Relaxed structures from a DFT study of the gas-phase abstraction Ru(cymene)(chd) + CH3 → Ru(cyclo[C(CH(CH3)2)CHCHC(CH2)CHCH])(chd) + CH4; chd: 1,3-cyclohexadiene, cymene: p-cymene

They can include metastable forms and fragments. Learned potentials proposed many of the starting structures.

The reactants' complex (17 C, 25 H and 1 Ru atoms, doublet), relaxed in ωB97X-D3(BJ):
43
pbc="F F F"
Ru -0.272 -0.252 0.307
C -3.527 0.834 0.537
H -4.156 1.678 0.21
H -3.53 0.816 1.637
H -3.989 -0.095 0.174
C -2.125 0.986 0.007
C -1.14 1.697 0.741
H -1.393 2.085 1.73
C 0.185 1.898 0.237
H 0.908 2.444 0.842
C 0.567 1.328 -0.999
C 1.962 1.479 -1.577
H 2.19 0.524 -2.08
C 3.038 1.716 -0.518
H 4.04 1.656 -0.972
H 2.973 0.964 0.283
H 2.946 2.716 -0.064
C 1.966 2.592 -2.635
H 1.225 2.399 -3.426
H 2.957 2.68 -3.107
H 1.72 3.563 -2.173
C -0.406 0.562 -1.717
H -0.108 0.064 -2.643
C -1.729 0.397 -1.227
H -2.444 -0.205 -1.792
C -0.093 -2.353 0.391
H -0.639 -3.013 -0.289
C -0.668 -1.873 1.608
H -1.687 -2.133 1.908
C 0.151 -0.911 2.295
H -0.337 -0.379 3.122
C 1.64 -1.156 2.497
H 1.81 -1.809 3.373
H 2.122 -0.192 2.733
C 2.247 -1.763 1.224
H 3.123 -1.183 0.89
H 2.616 -2.789 1.411
C 1.201 -1.787 0.115
H 1.6 -1.985 -0.888
C -3.74 -2.791 -0.542
H -2.828 -2.222 -0.348
H -4.435 -3.005 0.273
H -3.944 -3.179 -1.542
